Calculated properties

PBE predicts that triclinic ScTi3S6 (No. 1) has a charge-current spin polarization Pj (majority spin positive) of 0.0 %.
DD-r2SCANH with spin-orbit coupling gives orthorhombic PbCuO2Br (No. 63) an excess of the smallest direct bandgap over the fundamental bandgap at the DD-r2SCANH level of 0.18 eV.